{"compound": "rearranged form of α-cristobalite SiO2(101) with NH2", "system": "recoil ejection of NH2 from the surface, entire NH2 fragment knocked perpendicularly away from the surface, initially held by 1 N–Si bond with its N atom 0.89 Å lower than the highest atom, lateral cell area 1.63 nm², 0 K", "method": "r2SCAN molecular dynamics", "remark": "not checked against measurements; the threshold for a recoil of one of its atoms alone could be quite different", "critical recoil energy [eV]": 6.25, "ratio of the threshold recoil energy Tth to the fixed-atom removal energy E_rem": 1.20}